r2SCAN run on YCoNi (Imma) finished: plasma frequency ω_p = 2.27 eV, RMS Fermi velocity = 2.11 ×10⁵ m/s, ρ·λ = 21.7 ×10⁻¹⁶ Ω m², smallest intraband plasma frequency = 2.16 eV, maximum plasma frequency = 2.34 eV, ρ × λ (best axis) = 21.3 ×10⁻¹⁶ Ω m²
r2SCAN run on Mn3VNb2 (P6_3/mmc) finished: C11 = 247 GPa, C12 = 57.3 GPa, C13 = 93.6 GPa, C33 = 221 GPa, C44 = 80.0 GPa
r2SCAN run on ScLiNaF5 (C2/c) finished: principal EFG component V_zz at the Na site = 1.53 ×10²¹ V/m², (V_xx − V_yy)/V_zz at the Na site = 0.49, magnitude of the Na quadrupole coupling constant = 3.85 MHz, position of the highest-frequency peak in the sodium NQR spectrum = 2.00 MHz, principal EFG component V_zz at the Li site = 0.056 ×10²¹ V/m², (V_xx − V_yy)/V_zz at the Li site = 0.36
r²SCAN+rVV10 shifted to the HSE06 gap run on YRb2CsBr6 (P2_1/c) finished: long-wavelength limit of the optical refractive index n_∞ = 1.69, electronic contribution to the dielectric constant = 2.86, index of refraction at 589 nm = 1.72, long-wavelength birefringence = 0.011, refractive-index anisotropy at 589 nm = 0.011, constringence = 34
r2SCAN run on PtFe2 (P6_3/mmc) finished: avg. Bader vol. (Fe) = 10.2 Å^3, avg. Bader vol. (Pt) = 18.4 Å^3
r2SCAN run on SnRu2P (Pmmn) finished: maximum ρλ over the transport axes = 20.2 ×10⁻¹⁶ Ω m²
r2SCAN run on Rh2MgCaGe2 (P4mm) finished: Fermi-level density of states = 0.42 per eV per atom
r2SCAN run on MoY2O6 (P4_2/mnm) finished: shear modulus G = 69.5 GPa, Young's modulus (Y) = 184 GPa, Poisson's ratio (μ) = 0.32, ρ = 5.06 g/cm3, K = 169 GPa, universal anisotropy index A^U = 1.9